First-principles data

1. BaIrGeO$_{6}$ (P312): TM near-Fermi-level density of states (DOS, window half-width ≈ 0.2 eV) 0.344 states/eV per atom, electron spin polarization in an energy window around E$_{F}$ 56.60 %, largest atomic spin magnetic moment 1.401 μ_B
2. U$_{4}$ReOsAl$_{6}$ (P$\bar{3}$m1), under uniaxial strain of +3% in the [0001] direction: PBEsol near-Fermi-level density of states (DOS, window half-width ≈ 0.4 eV) 1.601 states/eV per atom, electron spin polarization in an energy window around E$_{F}$ 39.66 %, largest atomic spin magnetic moment 1.794 μ_B, E$_{strain}$ 8.658 meV atom⁻¹, uniaxial stress (tension positive) 5.360 GPa
3. AlLuO3 (R-3c): r2SCAN atomic volume 13 Å^3/atom
4. Pt$_{2}$Cu$_{3}$Au$_{3}$ (Pm), Pm ordering, 33% unlike pairs: LDA (remark: doubtful: it includes the strain energy of another functional's geometry) energy per atom referenced to the P2/m-ordered phase with 67% unlike pairs 53.34 meV atom⁻¹